DFT results

crystal	space group	case	method	remark	result
bare Ru(0001)	-	reaction Ti(NMe2)4 → Ti(NMe2)3* + NMe2* (Ti(NMe2)4 = tetrakis(dimethylamido)titanium) at a full inhibitor layer of (dimethylamino)trimethylsilane (bound by SiMe3(NMe2) → SiC5H14N* + ½ H2; 1.9 per nm²), 1.57 nm² cell	optB88-vdW//r2SCAN+rVV10	not checked against measurements; the inhibitors move aside, over an unknown barrier; the top may be a constrained point on the way into the layer	apparent activation energy relative to the separated reactants 0.13 eV; ΔETS, inhibited minus uninhibited surface, each at its best site 2.41 eV
a free-standing (0001) film of 3 cation layers cut from wurtzite (P63mc) AlN	-	2×2 cell, with 1 × (N³⁻ added on the positive face and N³⁻ taken off on the negative face) per 33 Å² cell	r2SCAN on r2SCAN+rVV10 geometries	not checked against measurements; unsure, as the film's gap is nearly or fully closed in r2SCAN+rVV10	surface energy σ (mean of both faces) 3.39 J m-2; energy relative to bulk wurtzite (P63mc) 1174.9 meV per cation; vacuum-level shift on going from the negatively to the positively polarised face -0.14 eV
aluminum oxide	No. 167	α-Al2O3 structure type, compressed along [0001] under uniaxial stress conditions	r²SCAN	not checked against measurements; approximate; only a few wavevectors were tested	true stress at the onset of the first instability (elastic) 113.7 GPa; engineering compression strain at which the crystal first becomes unstable 22.9 %
non-crystalline HfO2 with 6.7 surface OH groups per square nanometer	-	reaction O-H* + HfI4 → O-HfI3* + HI at a full inhibitor layer of bis(dimethylamino)dimethylsilane (bound by SiMe2(NMe2)2 + H* → SiC4H12N* + C2H7N; 1.7 per nm²), 1.19 nm² periodic slab, gas held at 10 Pa	transition-state theory on r2SCAN+rVV10	not checked against measurements; an unconfirmed saddle; includes a rearrangement of the surface; one patch of a glass that a learned potential made; other bonds change too; with estimated vibrations	log10 of the net rate per site in s⁻¹ at 150 °C, ignoring competing reactions 4.0; log10 of the net rate per site in s⁻¹ at 250 °C, ignoring competing reactions 3.9; log10 of the net rate per site in s⁻¹ at 350 °C, ignoring competing reactions 3.9
amorphous phase of In-Ga-Zn-O with 10:1:1 cation stoichiometry	-	In atom (bonded to 5 O and 1 H; to 6 O without the defect; 2.12 Å from the defect) at an O vacancy holding one H (charge +1; as H on metal; the missing O was bonded to 3 In; nearest metals In at 2.1 Å, In at 2.2 Å, In at 2.3 Å, In at 3.5 Å and In at 3.8 Å)	r²SCAN	not checked against measurements; a learned potential made the glass; without the cell's charged background, about 0.2 eV higher per unit of positive charge; with the core hole its sign may differ	In 1s BE shift (initial state only) vs. mean In BE of the defect-free film 0.18 eV; In 1s BE shift (initial state only, same atom, defective minus pristine) 0.60 eV
the gas-phase dissociation IrF2(OH) → IrF(OH) + F	-	-	PBE0-D3(BJ)//ωB97X-D3(BJ)	not checked against measurements	bond dissociation energy (BDE) at 0 K 3.44 eV
rupture of the Si–Si bond in Si(SiH3)2(OH)-SiH3 (a cluster representing silicon) on acid hydrolysis with H3O⁺ in aqueous medium	-	adduct-free direct pathway, 1 M etchant, 3 added explicit waters	LC-ωPBE-D3(BJ)/SMD//B3LYP-D4	this method missed its lab check; probably too high, as the hydronium must stay beside the bond	Gibbs free energy of the reactant complex relative to the separated reactants at 25 °C 27.9 kJ mol⁻¹; transition-state free energy relative to infinitely separated reactants at 25 °C (Si–O bond forms as Si–Si bond breaks, with 3 H transfers) 174.2 kJ mol⁻¹; product-complex free energy at 25 °C, referenced to the free reactants -35.9 kJ mol⁻¹
SiO2(101) surface in the α-cristobalite phase with a silanol number of 4.9 OH/nm² (single silanols)	-	etch step (*O)3SiF + HBr(g) → (*O)2SiBrF + *OH (HBr breaking the Si-O back bond), 1.63 nm² surface cell	HSE06-D3(BJ)//r2SCAN+rVV10 with a CCSD(T) cluster correction	not checked against measurements	adsorption energy E_ads before reaction (negative = exothermic) -0.35 eV; ΔE (separated reactants → product) 1.01 eV
gas-phase ion-pair formation e⁻ + Ru(Me-amd)(CO)2 → Ru(Me-amd)(CO)⁻ + CO⁺ + e⁻	-	Me-amd: N,N'-dimethylacetamidinato	B2GP-PLYP-D3(BJ)//ωB97X-D3(BJ)	not checked against measurements	thermodynamic energy threshold E_thr at 0 K 15.35 eV
non-crystalline InGaZnO4 with 6.9 surface OH groups per square nanometer	-	bis(ethylcyclopentadienyl)ruthenium adsorbed on a full inhibitor layer of butanethiol (bound by BuSH + OH* → C4H9S* + H2O; 5.2 per nm²), less one molecule per cell,, 1.16 nm² supercell	r2SCAN+rVV10	one patch of a glass that a learned potential made; the slab has a lower form	minimum Ru(molecule)–H(inhibitor) distance 3.00 angstrom; precursor Ru height above the top non-hydrogen atom of the undisturbed layer 1.7 angstrom; q_Bader of the adsorbed molecule 0.02 e
rock-salt MgO with 2 Be for Mg in 16 formula units	-	one quasi-random cell, (111) film clamped to the lattice of NbN, space group P1, pseudocubic axes a ≤ b ≤ c	r2SCAN+rVV10	not checked against measurements	unit-cell edge length a 4.288 angstrom; cell parameter along the b axis 4.296 angstrom; unit-cell dimension c 4.340 angstrom; volume per f.u. 19.91 Å^3; maximum lattice angle deviation from 90° 3.5 deg
amorphous phase of In-Ga-Zn-O with 1:3:2 cation stoichiometry	-	Ga atom (bonded to 4 O at 1.82 to 1.90 Å), pristine, quenched model 7	r²SCAN	such values missed their lab check; a learned potential made the glass	NQCC C_Q for Ga-71 17.1 MHz; EFG asymmetry parameter η 0.47
4H-silicon carbide	-	C vacancy neighboring As on the Si site (V_C–As_Si), 4H polytype, charge 0, spin 1/2, on the hexagonal site of Si and the quasi-cubic site of C, about Cs symmetry, nucleus: Si with 3 C at 1.88 Å, with the most spin	HSE	-	Voronoi atomic spin population ρ 0.405 electrons; s-projected spin magnetization within the atom's PAW sphere 0.048 electrons; PAW-sphere p spin population of the atom 0.151 electrons; d-projected spin magnetization within the atom's PAW sphere 0.004 electrons
model Ru native oxide: disordered RuO2 overlayer on Ru(0001), 3.8 OH per nm²	-	tetrakis(dimethylamido)hafnium adsorbed on a full inhibitor layer of (dimethylamino)trimethylsilane (bound by SiMe3(NMe2) + H* → SiC3H9* + C2H7N; 2.5 per nm²), 1.57 nm² supercell	rev-vdW-DF2//r2SCAN+rVV10	not checked against measurements; its electronic state is in doubt; one patch of a glass that a learned potential made	adsorption energy for molecular (undissociated) adsorption, negative if favourable -0.61 eV
(111)-oriented polar orthorhombic Hf0.5Zr0.5O2 (space group Pca2_1) between short-circuited (0001)-oriented ruthenium electrodes	-	6 cation planes thick, ordered alloy, hcp Ru strained to fit the film, abrupt single-domain model, polarization counted from cubic fluorite, with 1 O added for each outermost cation at its top interface, polarized toward the top interface, at the interface that the polarization points away from	r2SCAN+rVV10	not checked against measurements	distance between the film's outermost cation plane and the first electrode plane 2.90 angstrom; buckling of the first electrode layer 0.17 angstrom; total Bader charge in the interface-side half of the electrode slab 1.48 e/nm²; average Bader charge of the film's outermost O atoms -1.24 e; max. height of film O above the film's terminating cation layer 1.00 angstrom
monoclinic HfO2(010) between TiN(001) electrodes with 3.7 more O per nm²	-	O atom (bonded to 1 Ti at 1.97 Å and 3 Hf at 2.10 to 2.82 Å; 3.1 Å from the defect's centre; 2.1 Å into the monoclinic HfO2(010) from the electrode's outer plane) at an N vacancy (in the electrode's outer plane) in a stack	PBEsol ΔSCF on r2SCAN geometries	atoms' shifts narrowly missed their lab check; one small model of the interface; the shift's zero is unsure by a few tenths of an eV	O 1s core-level shift relative to the mean binding energy 3 to 5.5 Å from the metal in defect-free monoclinic HfO2(010) -0.36 eV; initial-state binding-energy shift ΔE_init of O 1s w.r.t. the site average in pristine m-HfO2(010) at a distance of 3 to 5.5 Å from the metal 0.21 eV; final-state relaxation contribution to the O 1s binding energy shift relative to the average for atoms 3 to 5.5 Å from the metal in pristine monoclinic HfO2(010) -0.57 eV
surface dissociation of adsorbed I2 to 2 adsorbed I atoms on the silicon-terminated (10-12) facet of TaSi2	-	-	harmonic transition-state theory on RPBE//rev-vdW-DF2	the saddle is mainly another motion than the bond's breaking	log10 k_fwd (s⁻¹) at 200 °C 10.5; log10 k_fwd (s⁻¹) at 300 °C 10.8; log10 k_fwd (s⁻¹) at 400 °C 11.0; common logarithm of the reaction probability per molecule striking the surface from the gas at 300 °C -2.4
pair of neutral Sb and Cs atoms in vacuum	-	lowest-energy state found, μ > 0 for Cs(δ+) polarity	scalar-relativistic r2SCAN	-	dipole moment at R = 1.4 Å 4.81 D; dipole moment at R = 1.5 Å 5.01 D; dipole moment at R = 1.6 Å 5.19 D; dipole moment at R = 1.8 Å 5.54 D; dipole moment at R = 2 Å 5.95 D; dipole moment at R = 2.2 Å 6.41 D
gas-phase dissociation ZnCl(OPh)⁻ → ZnCl + OPh⁻	-	-	ωB97M-V//ωB97X-D3(BJ)	not checked against measurements	energy change on dissociation at 0 K 1.86 eV
cobalt	No. 194	cleavage along a (0001) plane doped with Y at Co sites, 4.78 Y atoms/nm² (1 per 4 primitive surface cells), charge-neutral supercell, cleaved between atomic layers 1.98 Å apart	GGA-PBEsol	-	energy per unit area to pull the two half-crystals rigidly apart by 2.2 Å 3.992 J m-2; unrelaxed W_sep at large separation 4.372 J m-2
atomic F adsorbed on θ-TaN(0001), with a full layer of NH in the places of the next N	-	1.12/nm² coverage	r2SCAN+rVV10	an idealized termination; at best metastable, as a reacted form is lower in r2SCAN+rVV10; a bond of the surface opens	sum of the net atomic Bader charges over the adsorbate -0.71 e; change in work function on adsorption (ΔΦ) 0.35 eV; unsigned net spin moment of the adsorbate by Hirshfeld population analysis 0.00 μ_B
wurtzite ZnO	P63mc	As on Zn's site, charge +1, no free-carrier scattering, 1e20 defects/cm³, averaged over directions	PBEsol (partly with r2SCAN force constants) + T-matrix and Boltzmann transport	the same calculation in r2SCAN missed its lab check on dopants that give free carriers; the defect's scattering is probably a little low; rough, as an atom is too loosely held to be harmonic; rough, as it relaxed to another structure than r2SCAN's; that move may be an artifact of one k-point	reduction in lattice thermal conductivity at 300 K 62 %; additional thermal resistivity at 300 K 35 m K/kW
amorphous phase of In-Ga-Zn-O with 2:1:1 cation stoichiometry	-	Zn atom (bonded to 4 O at 1.93 to 2.03 Å), pristine, quenched model 1	HSE06 on r2SCAN geometries	such values missed their lab check; a learned potential made the glass	C_Q (e²qQ/h) of ⁶⁷Zn -16.1 MHz
amorphous indium gallium oxide with an atomic In:Ga ratio of 2:1	-	Ga atom (bonded to 4 O; 2.77 Å from the defect) at an O vacancy holding one H (charge -1; as H on metal; the missing O was bonded to 3 In and 1 Ga; nearest metals In at 1.7 Å, Ga at 2.2 Å, In at 2.2 Å, Ga at 2.5 Å and Ga at 3.5 Å)	r²SCAN	such values missed their lab check; a learned potential made the glass; metals trap two of the electrons, and in HSE06 such forms are almost never as stable as charge +1; the sign means little, as η is near 1	NQCC C_Q for Ga-71 -14.7 MHz; EFG asymmetry parameter η 0.91